According to ωB97X-D3(BJ), gaseous GeCl2Br (name: bromodichlorogermyl radical) has a Ge(center)–Cl(ligand) distance of 2.141 Å, a germanium–bromine distance of 2.291 Å, an angle Br-Ge-Cl of 109 ° and a θ(Cl–Ge–Cl) of 108 °. According to r2SCAN, a Zn atom (neighbours O at 1.99, 2.01, 2.10 and 2.11 Å; H at 1.82 Å; nearest metal Zn at 2.92 Å; 1.82 Å from the defect) at interstitial H (charge -1; as H on metal; nearest metals Zn at 1.8 Å, In at 1.9 Å, Zn at 2.8 Å, Ga at 3.0 Å and Zn at 3.2 Å) in amorphous phase of In-Ga-Zn-O with 1:2:1 cation stoichiometry (remark: such values missed their lab check; a learned potential made the glass; usually not the lowest form at this charge; includes a lasting rearrangement of the glass) has an electric quadrupole interaction constant C_Q(⁶⁷Zn) of 12.5 MHz and a ηQ of 0.64. At the RPBE//r2SCAN+rVV10 level, the reaction BuSH → C4H9S* + H* (by C-H scission; BuSH = butanethiol) on clean Mo(110) surface (1.12 nm² cell) (remark: not checked against measurements) shows a ΔE_rxn (separated reactants → adsorbed products) of -0.65 eV. At the CCSD(T)//ωB97X-D3(BJ) level, the gas-phase dissociative electron attachment e⁻ + GaH2(NEtMe) → GaH2⁻ + NEtMe (remark: not checked against measurements) shows a 0 K thermochemical threshold energy of 2.35 eV.